Simulation summary

ethylbenzene adlayer on Ru(10-15), 1.35 nm² cell, PhEt: ethylbenzene by RPBE//rev-vdW-DF2 (remark: not checked against measurements) => mean adsorption energy (per adsorbate, negative for favorable adsorption) at a surface density of 0.7 nm⁻² -0.87 eV, mean adsorption energy (per adsorbate, negative for favorable adsorption) at a surface density of 1.5 nm⁻² -0.69 eV, mean adsorption energy (per adsorbate, negative for favorable adsorption) at a surface density of 2.2 nm⁻² -0.20 eV, mean adsorption energy (per adsorbate, negative for favorable adsorption) at a surface density of 3.0 nm⁻² 0.15 eV
CH3 adsorbed on Rh(111), supercell area of 1.01 nm² by optB88-vdW//rev-vdW-DF2 (remark: at best metastable in rev-vdW-DF2; a forced packing, past saturation) => mean adsorption energy (per adsorbate, negative for favorable adsorption) at a surface density of 12.9 nm⁻² -1.03 eV
surface-bound PF3 on the mixed Co/Si-terminated (110) plane of CoSi2, supercell area of 1.21 nm² by RPBE//rev-vdW-DF2 (remark: not checked against measurements) => mean adsorption energy (per adsorbate, negative for favorable adsorption) at a surface density of 5.8 nm⁻² -0.20 eV
adsorption layer of CH3 on the molybdenum/nitrogen-terminated (001) facet of beta-phase Mo2N, supercell area of 1.08 nm² by rev-vdW-DF2 (remark: not checked against measurements; the surface itself rearranges; at best metastable in rev-vdW-DF2; lies above a mixture of thinner and denser layers in rev-vdW-DF2) => mean adsorption energy (per adsorbate, negative for favorable adsorption) at a surface density of 12.0 nm⁻² -1.31 eV
AlCl adsorbed on Mo(111), supercell area of 1.2 nm² by optB88-vdW//rev-vdW-DF2 (remark: not checked against measurements) => mean adsorption energy (per adsorbate, negative for favorable adsorption) at a surface density of 9.2 nm⁻² -3.01 eV, mean adsorption energy (per adsorbate, negative for favorable adsorption) at a surface density of 10.8 nm⁻² -2.85 eV, mean adsorption energy (per adsorbate, negative for favorable adsorption) at a surface density of 11.6 nm⁻² -2.66 eV
CH2CHCHCH2 adsorbed on Ir(111), supercell area of 1.03 nm² by r²SCAN+rVV10//rev-vdW-DF2 => mean adsorption energy (per adsorbate, negative for favorable adsorption) at a surface density of 1.0 nm⁻² -2.83 eV, mean adsorption energy (per adsorbate, negative for favorable adsorption) at a surface density of 1.9 nm⁻² -2.71 eV, mean adsorption energy (per adsorbate, negative for favorable adsorption) at a surface density of 2.9 nm⁻² -2.64 eV, mean adsorption energy (per adsorbate, negative for favorable adsorption) at a surface density of 3.9 nm⁻² -2.33 eV
an adlayer of PF3 on Ni/Si-terminated NiSi(010) (axes b < a < c), 1.16 nm² cell by optB88-vdW//rev-vdW-DF2 (remark: not checked against measurements; the surface itself rearranges) => mean adsorption energy (per adsorbate, negative for favorable adsorption) at a surface density of 4.3 nm⁻² -1.03 eV, mean adsorption energy (per adsorbate, negative for favorable adsorption) at a surface density of 5.2 nm⁻² -0.97 eV
(112) facet of tetragonal WSi2, Si-terminated, with adsorbed C6H6, supercell area of 1.66 nm² by rev-vdW-DF2 (remark: not checked against measurements; a forced packing, past saturation; lies above a mixture of thinner and denser layers in rev-vdW-DF2) => mean adsorption energy (per adsorbate, negative for favorable adsorption) at a surface density of 3.0 nm⁻² -0.05 eV